DFT results

r2SCAN+rVV10 run on C4H8ClLiO2 (P2_12_12_1, No. 19) finished: mean on site force constant (Li) = 65 N/m, mean on site force constant (H) = 229 N/m, mean on site force constant (C) = 820 N/m, mean on site force constant (O) = 446 N/m, mean on site force constant (Cl) = 45 N/m
r2SCAN with spin–orbit coupling run on SrCd2Sb2 (P-3m1, No. 164) (remark: The undoped crystal's own electrons and holes change the coefficient by 10 μV/K or more up to 10¹⁸ per cm³ at 300 K, up to 10¹⁹ at 600 K and up to 10¹⁹ at 900 K, and the second set's often at heavier doping and lower temperature too. Those values, of which some even have their sign reversed, hang on the gap, and on giving electrons and holes the same relaxation time. r2SCAN usually makes a gap too narrow. HSE06 gives these bands a gap of 0.40 eV) finished: undoped Seebeck coefficient with scattering by density of states (300 K) = 43 μV/K, undoped Seebeck coefficient with scattering by density of states (600 K) = -88 μV/K, undoped Seebeck coefficient with scattering by density of states (900 K) = -111 μV/K